Computed values

Calculations on the reaction of Si(CH3)4 with CH3OH to form Si(CH3)3(OCH3) and CH4 in the gas phase with ωB97X-D3(BJ) yield an activation entropy at 298 K and 1 bar (from separated reactants, singlet path) of -145.2 J/(mol K) and a zero-point contribution to the activation enthalpy (from separated reactants, singlet path) of -3.6 kJ/mol.
Calculations on the reaction of B(CH3)3 with N2H4 to form B(CH3)2(NHNH2) and CH4 in the gas phase with ωB97X-D3(BJ) yield an activation entropy at 298 K and 1 bar (from separated reactants, singlet path) of -177.8 J/(mol K) and a zero-point contribution to the activation enthalpy (from separated reactants, singlet path) of 1.4 kJ/mol.
With ωB97X-D3(BJ), we obtain for the metathesis reaction SiHBr3 + AlH3 → SiH2Br2 + AlH2Br in the gas phase an activation entropy at 298 K and 1 bar (from separated reactants, singlet path) of -147.8 J/(mol K) and a zero-point contribution to the activation enthalpy (from separated reactants, singlet path) of 11.1 kJ/mol.
Calculations on the metathesis reaction SiF4 + BCl3 → SiClF3 + BCl2F in the gas phase with ωB97X-D3(BJ) yield an activation entropy at 298 K and 1 bar (from separated reactants, singlet path) of -158.4 J/(mol K) and a zero-point contribution to the activation enthalpy (from separated reactants, singlet path) of 2.2 kJ/mol.
Calculations on the exchange reaction SiH(CH3)2(N(CH3)2) (g) + Al(CH3)3 (g) → Si(CH3)3(N(CH3)2) (g) + AlH(CH3)2 (g) with ωB97X-D3(BJ) yield an activation entropy at 298 K and 1 bar (from separated reactants, singlet path) of -234.1 J/(mol K) and a zero-point contribution to the activation enthalpy (from separated reactants, singlet path) of 14.6 kJ/mol.
Calculations on the gas-phase ligand exchange GeCl4 + GeH4 → GeHCl3 + GeH3Cl with ωB97X-D3(BJ) yield an activation entropy at 298 K and 1 bar (from separated reactants, singlet path) of -126.2 J/(mol K) and a zero-point contribution to the activation enthalpy (from separated reactants, singlet path) of 4.4 kJ/mol.
With ωB97X-D3(BJ), we obtain for the reaction of SiH2ClNH2 with NH3 to form SiH2(NH2)2 and HCl in the gas phase an activation entropy at 298 K and 1 bar (from separated reactants, singlet path) of -154.4 J/(mol K) and a zero-point contribution to the activation enthalpy (from separated reactants, singlet path) of 9.8 kJ/mol.
With ωB97X-D3(BJ), we obtain for the gas-phase protolysis Co(CH2CHCH2)(CO)3 + HN(CH3)2 → Co(N(CH3)2)(CO)3 + CH3CHCH2 an activation entropy at 298 K and 1 bar (from separated reactants, triplet path) of -126.3 J/(mol K) and a zero-point contribution to the activation enthalpy (from separated reactants, triplet path) of -23.1 kJ/mol.